Calculated properties

- iron distannide (Fmmm, orthorhombic), +2% uniaxial strain along [001]: DFT (PBE) net magnetization 0.00 Bohr magnetons per atom
- WMoCo6 (P-6m2): r2SCAN meta-GGA net magnetization 0.48 Bohr magnetons per atom
- BaSrRu2O6 (Imm2), +3% uniaxial strain along [010], other dimensions held: DFT (PBEsol) net magnetization 0.34 Bohr magnetons per atom
- MnCoNi6 (P4/mmm, tetragonal): DFT (PBEsol) net magnetization 1.08 Bohr magnetons per atom
- AlB2-type CrB2 (P6/mmm): RPBE net magnetization 0.29 Bohr magnetons per atom
- Bi2FeAlO6 (R3, rhombohedral), +1.2% uniaxial strain along [1-100]: DFT (PBE) (remark: not the ground state) net magnetization 0.50 Bohr magnetons per atom
- Bi2Cr4O11 (C2/m, monoclinic): PBE+U net magnetization 0.47 Bohr magnetons per atom
- AuBiCr2O6 (R3, rhombohedral): PBE+U net magnetization 0.40 Bohr magnetons per atom
- Fe6CoPt (P4/mmm, tetragonal), +0.8% biaxial strain in the (100) plane: PW91 net magnetization 2.26 Bohr magnetons per atom
- Fe2Co2PtNi (P4mm, tetragonal), +2.4% biaxial strain in the (001) plane: DFT (PBE) net magnetization 1.67 Bohr magnetons per atom
- RuNbO4 (Cmmm): LAK net magnetization 0.20 Bohr magnetons per atom
- TaNb2Mo3Co7 (R3m, rhombohedral): r2SCAN meta-GGA net magnetization 0.91 Bohr magnetons per atom
- Sr2Cu3O4I2 (I4/mmm): r2SCAN meta-GGA (remark: doubtful) net magnetization 0.10 Bohr magnetons per atom
- EuZn2PAs (P3m1, trigonal): revPBE net magnetization 1.40 Bohr magnetons per atom
- Sr2TiFeO6 (P4/mmm, tetragonal): rVV10 net magnetization 0.33 Bohr magnetons per atom
- GdPtHgMg (F-43m, cubic): PBEsol+U net magnetization 1.82 Bohr magnetons per atom